Simulation summary

free-standing (-111) slab of monoclinic (P21/c) ZrO2 with 6 cation layers, both faces carrying 2 H2O each, La-doped (2 La for Zr, 1 V_O) per 44 Å² cell, dopants in the outermost cation plane / LDA on r2SCAN+rVV10 geometries (remark: not checked against measurements; includes a lasting rearrangement of the host; sensitive to the arrangement of H) / vacuum-level step change ΔΔE_vac (doped minus undoped, dopant side minus opposite side): -0.29 eV